Task: estimate the HSE06 result for the (100) surface of NaAlSe2 (I4/mcm) (15.1 Å film).
Answer: ionization energy 6.73 eV

Task: estimate the SCAN+rVV10 result for the (110) surface plane of Ca₃SnSe₄ (P4/mmm, no. 123) (11.8 Å thick layer).
Answer: ionization energy 4.33 eV

Q: What does HSE06+SOC give for Rh-site Sn in a sheet of RhSbS₃ (1 out of 8) (remark: doubtful: the cells may be in different spin or electronic states, so their differences needn't come from the stated change)?
A: The ionization energy is 5.36 eV.

Q: What does r²SCAN give for the (010) surface plane of BaCu₂Sb₂Se₆ (P1̄, no. 2) (13.6 Å thick layer)?
A: The ionization energy is 5.40 eV.

Q: What does r²SCAN give for the (112̄0) surface plane of MgZn₃Se₃Te (R3m, no. 160) (8.2 Å thick layer)?
A: The ionization energy is 5.87 eV.

Task: estimate the HSEsol result for a two-dimensional (2D) nanosheet of magnesium telluride (R3̄m, no. 166) (1L).
Answer: ionization energy 6.54 eV

Q: What does r²SCAN give for the (100) surface of Sr2In2O5 (C2/m) (14.4 Å film)?
A: The ionization energy is 4.13 eV.

Q: What does PBEsol give for Se-site Te (site 1 of 3) in a sheet of gallium monoselenide (1 out of 18)?
A: The ionization energy is 5.47 eV.

Q: What does LDA give for a two-dimensional (2D) nanosheet of oxovanadium(V) phosphate (P4/nmm, no. 129) (1L)?
A: The ionization energy is 7.94 eV.

Q: What does LDA give for the (001) surface plane of PbCdOCl₂ (P2₁/c, no. 14) (8.9 Å thick layer)?
A: The ionization energy is 6.83 eV.

Task: estimate the r²SCAN result for the (010) surface plane of Zn₂HfO₄ (Pbam, no. 55) (4.8 Å thick layer).
Answer: ionization energy 6.09 eV

Q: What does N12 give for the (112̄0) surface plane of ordered Sc₀.₅In₀.₅N (P3m1, no. 156) (3.6 Å thick layer)?
A: The ionization energy is 4.28 eV.

Q: What does PBEsol give for the (101) surface of BeCu2I4 (I-42m) (5.3 Å film)?
A: The ionization energy is 5.32 eV.

Q: What does optB88-vdW give for the (010) surface plane of Cd₂HgTe₃ (Cc, no. 9) (20.7 Å thick layer)?
A: The ionization energy is 5.22 eV.

Q: What does PBEsol give for the (010) surface plane of Hg₃STe₂ (Imm2, no. 44) (13.4 Å thick layer)?
A: The ionization energy is 4.86 eV.

Task: estimate the GAM result for the (100) surface plane of ferrous sulphate (Pmn2₁, no. 31) (8.9 Å thick layer) (remark: not the ground state).
Answer: ionization energy 5.17 eV

Task: estimate the HSE03 result for the (101) surface plane of tetragonal tungstic oxide (P4/ncc, no. 130) (6.6 Å thick layer).
Answer: ionization energy 9.44 eV

Task: estimate the r²SCAN result for a neutral Se vacancy (next to 2 Sb and 1 Sc) in a sheet of ScSbSe2Te (30-atom cell) (remark: doubtful).
Answer: ionization energy 4.46 eV

Q: What does r²SCAN give for the (100) surface plane of Ca₂PtO₄ (Pbam, no. 55) (11.4 Å thick layer)?
A: The ionization energy is 4.36 eV.

Task: estimate the TASK result for the (112̄0) surface plane of Ac₂S₂Te (P3̄m1, no. 164) (4.8 Å thick layer).
Answer: ionization energy 4.74 eV

Task: estimate the PBEsol result for a (010) film of MgCdZnTe3 (about 9 Å thick (on the ordered crystal's own axes), with Se for the outermost Te).
Answer: ionization energy 5.61 eV

Task: estimate the rev-vdW-DF2 result for a two-dimensional (2D) nanosheet of lead carbodiimide (Pnma, no. 62) (2 layers thick).
Answer: ionization energy 4.69 eV

Q: What does r²SCAN give for the (101̄0) surface plane of caesium hydride (P6₃/mmc, no. 194) (18.6 Å thick layer)?
A: The ionization energy is 2.28 eV.

Task: estimate the r²SCAN result for the (112̄0) surface plane of RbTlI₂ (R3m, no. 160) (12.3 Å thick layer).
Answer: ionization energy 5.28 eV

Q: What does HSE06 give for Cl-site I in a sheet of HfS₂Cl₂ (1 out of 12)?
A: The ionization energy is 6.71 eV.

Task: estimate the TASK result for the (101) surface plane of α-sodium aluminium hydride (13.5 Å thick layer).
Answer: ionization energy 6.14 eV

Task: estimate the rVV10 result for a two-dimensional (2D) nanosheet of Bi₂Sb₄Se₃Te₆ (Cm, no. 8) (2 layers thick) (remark: doubtful).
Answer: ionization energy 5.19 eV

Task: estimate the r²SCAN result for the (110) surface plane of rubidium aluminate (I4̄2d, no. 122) (11.9 Å thick layer).
Answer: ionization energy 4.89 eV

Task: estimate the HISS result for the (100) surface of CrSnO4 (I-4m2) (5.7 Å film) (remark: doubtful: this k-mesh is coarse for a metal).
Answer: ionization energy 6.75 eV

Q: What does rVV10 give for a sheet of SnZnS2 (Cm) (3 layers) (remark: doubtful)?
A: The ionization energy is 6.00 eV.

Task: estimate the rMS-RPBEl result for a thin film exposing the (010) face of lead disulfide (~10 Å thick, outermost Pb replaced by Ge).
Answer: ionization energy 4.47 eV

Q: What does PBEsol give for the (101) surface plane of BaZnSe₂ (P4₂/m, no. 84) (8.5 Å thick layer)?
A: The ionization energy is 5.38 eV.